Calculations on the protonolysis reaction Ga(C2H5)3 + CH3C(O)OH → Ga(CH3C(O)O)(C2H5)2 + C2H6 in the gas phase with ωB97X-D3(BJ) yield a length of the new gallium–oxygen bond in the first reaction product of 2.04 Å, a Ga-O Mayer BO (bond formed, product 1) of 1.02, a Hirshfeld charge of Ga in the first product of 0.52 e, a length of the new hydrogen–carbon bond in the second reaction product of 1.10 Å and a Mayer bond order between the newly bonded H and C atoms in the second product of 0.98.